layered hexagonal (held flat) AlN with O on 6.25% of the anion sites and compensating vacancies on 2.08% of the cation sites (clamped to the wurtzite phase's (0001) plane at -1% biaxial strain, Al47N45O3 cell) was studied in HSE06 on r2SCAN+rVV10 geometries (remark: not checked against measurements), where its valence band maximum relative to that of the wurtzite film, aligned at the anions equals 0.54 eV and its lowest unoccupied eigenvalue with the wurtzite film's set to zero (anion alignment) equals 0.82 eV.

One impact of a neutral 50 eV Ar atom on (101)-oriented α-cristobalite SiO$_2$ with surface fluorine at an areal density of 4.9 × 10¹⁴ cm⁻² (incident along the normal, on a line that passes 0.67 Å from F 0.9 Å above the top and 1.21 Å from Si 0.6 Å below the top, slab at 0 K) was studied in r2SCAN molecular dynamics (remark: not checked against measurements; one trajectory, not a mean), where its N$_{broken}$, slab bonds still broken between remaining atoms after relaxing equals 1 and its number of new bonds in the slab between the atoms that remain, after relaxing equals 1.

Within r2SCAN on HSE06 geometries, Lu replacing Hf neighboring Si replacing Hf in monoclinic hafnium oxide in P2$_1$/c, monoclinic (charge 0, spin 1/2, about C1 symmetry, nucleus: O with 1 Si at 1.74 Å, 1 Hf at 2.24 Å and 1 Lu at 2.85 Å, 2.12 Å from the atom with the most spin) (remark: a lower, rearranged state exists; in a test radical the isotropic part was over 25% off the all-electron value) is found to have an isotropic ¹⁷O HFCC of -88.5 MHz and an anisotropic ¹⁷O hyperfine coupling constant b (A∥ = a + 2b) of -75.1 MHz.

the reaction CO* → C* + O* on Si-terminated NbSi2(10-12) precovered with 11.7 O per nm² (1.53 nm² cell) was studied in harmonic transition-state theory on RPBE//rev-vdW-DF2 (remark: the surface itself rearranges; the layer has a lower arrangement that the search missed; may include a further rebuilding of the surface), where its log10 of the reverse rate coefficient in s⁻¹ per surface site at 300 °C, for unit coverages of the reacting species equals 2.2.

Within RPBE//rev-vdW-DF2, the reaction Co(iPr-dad)2* → Co(CH3CH(CH3)NCHCNCH(CH3)CH3)(iPr-dad)* + H* on Si-terminated CoSi2(111) precovered with 0.7 iPr-dad per nm² (1.49 nm² cell, iPr-dad: 1,4-diisopropyl-1,4-diazabutadiene) is found to have a coverage-induced shift of the transition-state energy from its clean-surface value, both relative to the gas phase of 1.11 eV.

the reaction RuCl4* → RuCl3* + Cl* on Ru/Si-terminated CsCl-type RuSi(110) precovered with 6.2 Cl per nm² (0.97 nm² cell) was studied in harmonic transition-state theory on rev-vdW-DF2 (remark: this method missed its lab check on clean surfaces' barriers; the surface itself rearranges; the layer rearranges into a higher form than its reference, and a lower one may exist; an adsorbed state may be short-lived; the saddle has no imaginary mode on a rigid slab; the search may have missed a lower arrangement of the layer; may be too fast, as any rise to the separated fragments isn't counted), where its log10 of the forward rate coefficient in s⁻¹ at 200 °C equals 11.2, its log10 of the forward rate coefficient in s⁻¹ at 300 °C equals 11.5 and its log10 of the forward rate coefficient in s⁻¹ at 400 °C equals 11.7.

Within optB88-vdW//rev-vdW-DF2, the step in which adsorbed CH$_3$C(O)$_2$CHC(CH$_2$)O and adsorbed O react to give adsorbed CH$_3$C(O)$_2$CC(CH$_2$)O and adsorbed OH on Mo(111) (remark: the same calculation in rev-vdW-DF2 missed its lab check) is found to have an E$_{TS}$ − E$_{IS}$, with the reactants adsorbed separately as the initial state of 1.74 eV.

Within r2SCAN+rVV10, the band of the antisymmetric C-H stretch of CH3 bonded to Si (2 modes per cell) at the reacting site after the step SiH3CH3(g) → SiH2CH3* + H* (at the two atoms of one dimer (bare Ge and bare Ge)) on otherwise H-terminated Si(001)-2×1 (2.4 nm² cell) (remark: not checked against measurements; the product may have lower forms) is found to have an IR intensity per cell with the field normal to the surface of 3.6 km/mol.

Within binary-encounter-Bethe (BEB) theory on G0W0 levels//ωB97X-D3(BJ), gaseous Cr(CO)4(PF3) (name: tetracarbonyl(trifluorophosphine)chromium) (remark: not checked against measurements) is found to have a Maxwellian electron-impact ionization rate coefficient at T$_e$ = 2 eV of 5.7e-16 m³/s, a Maxwellian electron-impact ionization rate coefficient at T$_e$ = 3 eV of 3.6e-15 m³/s, a Maxwellian electron-impact ionization rate coefficient at T$_e$ = 5 eV of 2.2e-14 m³/s and a Maxwellian electron-impact ionization rate coefficient at T$_e$ = 10 eV of 1.2e-13 m³/s.

Within r2SCAN ΔSCF, an O atom (neighbours Ga at 1.83 Å (which has 4 O), Zn at 1.91 Å (4 O), In at 2.08 Å (5 O)) in amorphous In-Ga-Zn-O (In:Ga:Zn = 2:1:3) (defect-free, quenched sample 3) (remark: not checked against measurements; a learned potential made the glass) is found to have an O 1s core-level shift (CLS) from the mean O binding energy in the pristine film of 0.00 eV.

Within harmonic transition-state theory on r2SCAN+rVV10//rev-vdW-DF2, the formation of Mo(PF$_3$)$_4$* and NH$_3$* from Mo(NH$_3$)(PF$_3$)$_4$* on the Mo/N-terminated (001) facet of β-phase Mo$_2$N (remark: the same calculation in rev-vdW-DF2 missed its lab check on barriers; the program warned about an electronic state; further bonds break past the saddle) is found to have a log10 of the reverse rate coefficient in s⁻¹ per surface site at 300 °C, for unit coverages of the reacting species of -5.7.

C replacing O neighboring C replacing O in α-alumina in R-3c, rhombohedral (in its lowest form at each charge) was studied in r²SCAN (remark: the supercell may bias an open shell's anisotropy; not checked against measurements), where its dE_f/dε_∥ ((001) biaxial strain, tension positive, charge state +1, E$_F$ = E$_{VBM}$) equals -186 meV/%, its dE_f/dε for uniaxial stress ∥ [100] (ε > 0 in tension, q = +1, E$_F$ = E$_{VBM}$, min. over orientations) equals -75 meV/% and its max. dE_f/dε over orientations (uniaxial stress ∥ [100], tensile ε > 0, q = +1, E$_F$ = E$_{VBM}$) equals -54 meV/%.

the gas-phase ligand exchange HfH3(CH3O) + SiH4 → HfH4 + SiH3OCH3 was studied in PW6B95-D3(BJ)//ωB97X-D3(BJ) (remark: not checked against measurements; the saddle lies below the separated products), where its 298 K activation enthalpy for the singlet channel measured from the separated-reactant asymptote equals 66.5 kJ mol⁻¹.

Within HISS, a near-interface O interstitial at HfO$_2$ on GaN(0001) (1.0 Å into the amorphous HfO2 from interface 1, the Ga face, (0001), of GaN against HfO2, bonded to 2 Ga + 1 N at charge +2, bonded to 1 Ga + 2 Hf at charge -2) (remark: one site in one model; shallow levels aren't counted; includes a wider rearrangement of the stack; the defect moves or rebonds away from this site; its depth differs with its charge) is found to have a stable charge state at the VBM of GaN of 2 e and a thermodynamically stable charge state at E$_F$ = E$_{CBM}$ in GaN of -2 e.

Within LAK on r2SCAN geometries, an O atom (bonded to 1 In, 1 Ga and 1 Zn; 3.74 Å from the defect) at an O vacancy (charge 0; the missing O was bonded to 1 In and 2 Ga; nearest metals Ga at 1.3 Å, In at 1.9 Å, Ga at 2.0 Å, Zn at 3.3 Å and Ga at 3.4 Å) in amorphous In-Ga-Zn-O (In:Ga:Zn = 1:4:1) (remark: such values missed their lab check; a learned potential made the glass) is found to have a C_Q (e²qQ/h) of ¹⁷O of 5.17 MHz.

Within HSE06 on r2SCAN geometries, a Zn atom (bonded to 5 O at 1.99 to 2.14 Å) in amorphous In-Ga-Zn-O (In:Ga:Zn = 1:2:1) (defect-free, quenched sample 5) (remark: such values missed their lab check; a learned potential made the glass) is found to have a ⁶⁷Zn C_Q of 18.9 MHz.

Within r²SCAN, Zn$_2$SnO$_4$ (P$_{4122}$) with 6.25% Ge substitution for Zn (1.5×10²¹ cm⁻³) (periodic array of neutral dopants, site beside 4 O, at the undoped r2SCAN lattice, lowest competing form, moved to the site beside 6 O, site symmetry 2) (remark: not checked against measurements) is found to have a ΔE relative to the preferred form with site symmetry 2 of 0.20 eV, an average first-shell distance around germanium of 2.250 angstrom, a shortest bond length around Ge of 1.995 angstrom, a max. Ge NN distance of 2.514 angstrom and a magnitude of the Ge off-centring from the lattice site of 0.10 angstrom.

Within r²SCAN, an O atom (bonded to 1 Ga and 2 Zn; 3.07 Å from the defect) at interstitial H (charge -1; as H on metal; nearest metals Zn at 1.7 Å, Zn at 1.8 Å, Zn at 2.7 Å, Zn at 3.0 Å and Zn at 3.3 Å) in gallium zinc oxide (amorphous, 1 Ga per 2 Zn) (remark: such values missed their lab check; a learned potential made the glass; usually not the lowest form at this charge; includes a lasting rearrangement of the glass) is found to have a C_Q (e²qQ/h) of ¹⁷O of 4.77 MHz and a quadrupolar asymmetry of 0.84.

An F atom (bonded to C, and to Ir of the surface) of intact adsorbed CF3 on Ir(111), with a quarter layer of O in fcc hollows (2×2) (coverage 0.98 per nm²) was studied in r2SCAN+rVV10 (remark: a bond of the surface opens), where its F-C bond distance equals 1.46 angstrom, its length of the F-Ir bond to the substrate equals 2.34 angstrom and its Δz above the uppermost heavy atom of the adsorbate-free surface equals 1.1 angstrom.

the gas-phase proton-transfer reaction Ta(CH$_3$)$_2$(NH$_2$)Cl$_2$ + NH$_3$ → Ta(CH$_3$)(NH$_2$)$_2$Cl$_2$ + CH$_4$ was studied in PW6B95-D3(BJ)//ωB97X-D3(BJ) (remark: the same calculation in ωB97M-V missed its lab check on transition metals' reaction enthalpies), where its Δ$_r$H(298 K) equals -107.2 kJ mol⁻¹.

HF attack on a Ga(OH)$_2$(H$_2$O)-AsH$_2$ cluster representing GaAs with Ga–As bond rupture in aqueous medium (1 further explicit water, etchant at 1 mol/L, a path on which the metal first binds the new group) was studied in ωB97M-V/SMD//B3LYP-D4 (remark: this method missed its lab check; in ωB97M-V/SMD it lies below a neighboring minimum, so is no barrier from that side; includes the metal's uptake of water; the metal may hold too few waters), where its free energy at 25 °C of the third activated complex (cleavage of the Ga-As bond) with the separated reactants taken as zero equals -4.8 kJ mol⁻¹.

Within r2SCAN+rVV10, initially clean m-ZrO$_2$(001) with 0.9 HF/nm² adsorbed (rearranged structure) (1.07 nm² cell) is found to have a mean Bader charge before modification of surface Zr bonded to 1 F of the added atoms of 2.62 e, a ⟨q$_{Bader}$⟩ after modification, surface Zr coordinated by 1 added F of 2.69 e, an average initial length of the Zr–O back bonds left unbroken by the modification, for surface Zr atoms that bond to 1 added F of 2.099 angstrom and a mean d(Zr–O) of intact back bonds, post-modification, surface Zr with 1 added F of 2.138 angstrom.

a Ge dangling bond (backed by two Si and one Ge) near the interface of SiO2 on relaxed Si0.5Ge0.5(001) (0.9 Å into the Si0.5Ge0.5 from interface 1, total charge 0, reaction: Ge• + H2S → Ge-SH + H) was studied in HSE06 + transition-state theory with a kT/h prefactor (remark: one path at one site in one model; the released atom ends up bonded, not free; r2SCAN's zero-point terms may not suit the hybrids; not checked against measurements), where its order of magnitude, log10(k/s⁻¹), of the forward rate with zero-point vibrational energy correction at 125 °C equals 4.5, its order of magnitude, log10(k/s⁻¹), of the forward rate with zero-point vibrational energy correction at 400 °C equals 8.2, its log10(k$_{reverse}$ [s⁻¹]) at 125 °C, incl. ZPE equals 7.8 and its log10(k$_{reverse}$ [s⁻¹]) at 400 °C, incl. ZPE equals 10.1.

Within r²SCAN, an O atom (bonded to 1 In and 2 Ga at 1.82 to 2.08 Å) (the lower in coupling of 2 such) in indium gallium oxide (amorphous, 1 In per 5 Ga) (defect-free, quenched sample 5) (remark: such values missed their lab check; a learned potential made the glass) is found to have a C_Q (e²qQ/h) of ¹⁷O of 3.25 MHz and a quadrupolar asymmetry of 0.53.